With r2SCAN+U, we obtain for TiNi$_4$GeO$_8$ [Cm] a ΔE$_f$ of -1.77 eV/atom.